Within DFT-r2SCAN, a H interstitial defect (H(i)) in sphalerite-type CdTe (overall spin moment 1 μB when the defect charge is 0, 0 μB when it is -1) (remark: one charge is never the lowest (negative U); one vibration describes it poorly; from an extrapolated curve; such barriers missed their lab check, and real ones can be far lower) is found to have a classical capture barrier from the configuration-coordinate curves (hole capture at charge -1) of 0.00 eV. Within DD-r2SCAN, Tc at the Al position (Tc(Al)) in wurtzite AlN in P6_3mc (overall spin moment 4 μB when the defect charge is 0, 5 μB when it is -1, metastable arrangement when it is 0) (remark: such barriers missed their lab check, and real ones can be far lower) is found to have a classical capture barrier from the configuration-coordinate curves (electron capture at charge 0) of 0.83 eV, a Marcus capture barrier (electron capture at charge 0) of 0.84 eV and a Marcus capture barrier (hole capture at charge -1) of 2.35 eV.